crystal & case & functional & remark & bond length O-Ti [Å] & bond length O-Al (to the adsorbate) [Å] \\
\hline
OH-terminated anatase TiO2(001) (4.7 terminal OH nm⁻²) & surface O atom (bonded to Ti, and to Al of the adsorbate; 0.1 Å below the adsorbate-free surface's top heavy atom) beside the adsorbed product of the step O-H* + AlMe2(OiPr) → O-AlMe(OiPr)* + CH4, θ = 0.78 nm⁻² & r2SCAN+rVV10 & the real surface's full reconstruction is left out; the product may have lower forms & 1.73 & 1.75 \\